When an O atom (neighbours Zn at 1.98 Å (which has 5 O), Zn at 2.03 Å (3 O), Ga at 2.05 Å (5 O), In at 2.09 Å (4 O); 2.38 Å from the defect) at an O vacancy with one H 4.7 Å away (charge 0; as H on metal; the missing O was bonded to 1 In and 2 Zn; the metals nearest to the vacant site are In at 1.6 Å, Zn at 2.2 Å, Zn at 2.4 Å, Zn at 3.1 Å and Ga at 3.4 Å) in amorphous In-Ga-Zn oxide (In:Ga:Zn = 1:1:2) is calculated with LAK on r²SCAN geometries (remark: not checked against measurements; a learned potential made the glass; it may ionize in a larger cell; this form is never the stable one in HSE06), the isotropic ¹⁷O hyperfine coupling is -49.6 MHz, the principal ¹⁷O hyperfine value (smallest in size) is -34.8 MHz, the principal ¹⁷O hyperfine value (middle in size) is -35.2 MHz and the principal ¹⁷O hyperfine value (largest in size) is -78.8 MHz.